DFT (PBE) run on Fe3CoNi2 in #47 finished: DOS within ~0.2 eV of EF = 0.883 states/eV per atom, spin polarization around the Fermi energy = -58.40 %, largest atomic spin magnetic moment = 2.651 μB
DFT (PBEsol) run on TaNbC2 in #187 finished: DOS within ~0.2 eV of EF = 0.816 states/eV per atom, average electron speed at the Fermi level = 3.563 10⁵ m/s, isotropic shear modulus μ (Hill approximation) = 125.8 GPa, aggregate Young's modulus Y (VRH) = 330.9 GPa, elastic tensor component C11 = 506.7 GPa, elastic tensor component C12 = 178.4 GPa